DFT results

HSE06 predicts that KNaAu₂O₄ in No. 38 has a computed VBM–CBM gap of 2.55 eV.
r²SCAN0 predicts that elpasolite Cs₂KTbCl₆ (remark: 4f levels left out) has a computed VBM–CBM gap of 7.62 eV.
HSE06 gives RbBaNb₂S₆ in No. 164 a computed VBM–CBM gap of 0.32 eV.
r²SCAN gives Cu7Rh2O8 in C2/m a computed VBM–CBM gap of 0.00 eV.
r²SCAN gives Sc₃Zr₂Pt₃ in No. 193 a computed VBM–CBM gap of 0.00 eV.
r²SCAN predicts that YZnSn in No. 187 has a computed VBM–CBM gap of 0.00 eV.
HSE06 gives Pb(OH)Cl in No. 12 a computed VBM–CBM gap of 3.78 eV.
HSE06 gives CsSnI₂Cl in No. 123 a computed VBM–CBM gap of 0.68 eV.
r²SCAN+U gives Co₂Mn₃F₁₀ in No. 5 a computed VBM–CBM gap of 3.41 eV.
HSE06 predicts that Ga₂AlTe₃ in No. 12 has a computed VBM–CBM gap of 1.90 eV.
an optimally tuned hybrid with spin-orbit coupling gives RaSiO₂S in No. 19 a computed VBM–CBM gap of 6.55 eV.
r²SCAN gives Hf₂Ru₄BeAs in No. 123 a computed VBM–CBM gap of 0.00 eV.